DFT results

| Crystal | Space group | Case | Functional | Remark | Result |
|---|---|---|---|---|---|
| ordered Mg$_{0.25}$Zn$_{0.75}$O | Cm | - | HSE06 with spin-orbit coupling where it matters, at 300 K | - | n-type DOS effective mass m$_{d}$* at the HSE06 level 0.28 m_0 |
| CaHfN2 | R-3m | - | HSE06 with spin-orbit coupling where it matters, at 300 K | - | n-type DOS effective mass m$_{d}$* at the HSE06 level 0.83 m_0 |
| CaThN2 | R-3m | - | HSE06 with spin-orbit coupling where it matters, at 300 K | - | n-type DOS effective mass m$_{d}$* at the HSE06 level 1.13 m_0 |
| ordered Mg$_{0.5}$Zn$_{0.5}$O | Pmc2$_{1}$ | - | HSE06 with spin-orbit coupling where it matters, at 300 K | - | n-type DOS effective mass m$_{d}$* at the HSE06 level 0.32 m_0 |
| orthorhombic perovskite neodymium gallate | - | - | HSE06 with spin-orbit coupling where it matters, at 300 K | without spin-orbit coupling | n-type DOS effective mass m$_{d}$* at the HSE06 level 0.46 m_0 |
| Zr$_{3}$O$_{3}$N$_{2}$ | Cmcm | - | HSE06 with spin-orbit coupling where it matters, at 300 K | - | n-type DOS effective mass m$_{d}$* at the HSE06 level 1.57 m_0 |
| Sr$_{3}$Sc$_{4}$O$_{9}$ | R3 | - | HSE06 with spin-orbit coupling where it matters, at 300 K | - | n-type DOS effective mass m$_{d}$* at the HSE06 level 0.77 m_0 |
| hexagonal perovskite Ba$_{3}$MgSb$_{2}$O$_{9}$ | - | - | HSE06 with spin-orbit coupling where it matters, at 300 K | - | n-type DOS effective mass m$_{d}$* at the HSE06 level 0.39 m_0 |
| Ag$_{2}$CdO$_{4}$ | I4$_{1}$/amd | - | HSE06 with spin-orbit coupling where it matters, at 300 K | - | n-type DOS effective mass m$_{d}$* at the HSE06 level 4.12 m_0 |
| Sc$_{6}$TeO$_{12}$ | R$\bar{3}$ | - | HSE06 with spin-orbit coupling where it matters, at 300 K | - | n-type DOS effective mass m$_{d}$* at the HSE06 level 1.92 m_0 |
| PbSb2O6-type strontium metaantimonate | P$\bar{3}$1m | - | HSE06 with spin-orbit coupling where it matters, at 300 K | - | n-type DOS effective mass m$_{d}$* at the HSE06 level 0.42 m_0 |
| aluminum tantalate | Pbcn | - | HSE06 with spin-orbit coupling where it matters, at 300 K | - | n-type DOS effective mass m$_{d}$* at the HSE06 level 2.29 m_0 |
| Zn$_{5}$In$_{2}$Te$_{8}$ | I$\bar{4}$m2 | carriers: electrons | HSE06 with spin-orbit coupling where it matters, at 300 K | - | n-type DOS effective mass m$_{d}$* at the HSE06 level 0.21 m_0 |
| erbium stannate pyrochlore | - | - | HSE06 with spin-orbit coupling where it matters, at 300 K | without spin-orbit coupling | n-type DOS effective mass m$_{d}$* at the HSE06 level 0.34 m_0 |
| MgBe$_{2}$S$_{3}$ | Cc | carriers: electrons | HSE06 with spin-orbit coupling where it matters, at 300 K | - | n-type DOS effective mass m$_{d}$* at the HSE06 level 0.40 m_0 |
| ordered Mn$_{3}$Sn$_{0.125}$Si$_{0.875}$O$_{4}$F$_{2}$ | Cm | carriers: electrons | HSE06 with spin-orbit coupling where it matters, at 300 K | without spin-orbit coupling | n-type DOS effective mass m$_{d}$* at the HSE06 level 0.47 m_0 |
| ZrSn2O6 | P42/mnm | - | HSE06 with spin-orbit coupling where it matters, at 300 K | - | n-type DOS effective mass m$_{d}$* at the HSE06 level 0.36 m_0 |
| K$_{2}$Re$_{3}$S$_{6}$ | C2/c | carriers: electrons | HSE06 with spin-orbit coupling where it matters, at 300 K | - | n-type DOS effective mass m$_{d}$* at the HSE06 level 2.70 m_0 |
| tribarium tungstate | Fm$\bar{3}$m | - | HSE06 with spin-orbit coupling where it matters, at 300 K | - | n-type DOS effective mass m$_{d}$* at the HSE06 level 1.66 m_0 |
| delafossite CuNbN$_{2}$ | - | - | HSE06 with spin-orbit coupling where it matters, at 300 K | - | n-type DOS effective mass m$_{d}$* at the HSE06 level 1.04 m_0 |
| TlY3O6 | R-3 | - | HSE06 with spin-orbit coupling where it matters, at 300 K | - | n-type DOS effective mass m$_{d}$* at the HSE06 level 0.55 m_0 |
| Y$_{3}$InO$_{6}$ | R$\bar{3}$ | - | HSE06 with spin-orbit coupling where it matters, at 300 K | - | n-type DOS effective mass m$_{d}$* at the HSE06 level 0.46 m_0 |
| BaSiN$_{2}$ | Cmce | - | HSE06 with spin-orbit coupling where it matters, at 300 K | - | n-type DOS effective mass m$_{d}$* at the HSE06 level 2.35 m_0 |
| In$_{6}$WO$_{12}$ | R$\bar{3}$ | carriers: electrons | HSE06 with spin-orbit coupling where it matters, at 300 K | - | n-type DOS effective mass m$_{d}$* at the HSE06 level 0.28 m_0 |
| rock-salt BaO | Fm-3m | - | HSE06 with spin-orbit coupling where it matters, at 300 K | - | n-type DOS effective mass m$_{d}$* at the HSE06 level 1.16 m_0 |
| hexagonal barium titanate | - | - | HSE06 with spin-orbit coupling where it matters, at 300 K | - | n-type DOS effective mass m$_{d}$* at the HSE06 level 0.72 m_0 |
| BiMgO3 | R3 | - | HSE06 with spin-orbit coupling where it matters, at 300 K | - | n-type DOS effective mass m$_{d}$* at the HSE06 level 1.08 m_0 |
| IrP$_{3}$O$_{9}$ | P$\bar{1}$ | - | HSE06 with spin-orbit coupling where it matters, at 300 K | - | n-type DOS effective mass m$_{d}$* at the HSE06 level 2.78 m_0 |
| Ge6SiO8 | F-43m | - | HSE06 with spin-orbit coupling where it matters, at 300 K | - | n-type DOS effective mass m$_{d}$* at the HSE06 level 1.50 m_0 |
| La$_{3}$NdGa$_{4}$O$_{12}$ | Pm | - | HSE06 with spin-orbit coupling where it matters, at 300 K | without spin-orbit coupling | n-type DOS effective mass m$_{d}$* at the HSE06 level 0.47 m_0 |
| spinel cadmium aluminate | - | - | HSE06 with spin-orbit coupling where it matters, at 300 K | - | n-type DOS effective mass m$_{d}$* at the HSE06 level 0.34 m_0 |
| Ag2Te4O11 | P-1 | - | HSE06 | - | n-type DOS effective mass m$_{d}$* at the HSE06 level 1.03 m_0; n-type Fermi surface complexity factor N$_{v}$*K* from HSE06 1; HSE06 electron effective mass along the lightest direction 0.68 m_0; largest principal electron effective mass (HSE06) 1.67 m_0; smallest HSE06 direct gap between the first and second conduction bands near the band edge 0.81 eV; assured n-type complexity factor calculated with the HSE06 hybrid functional 1 |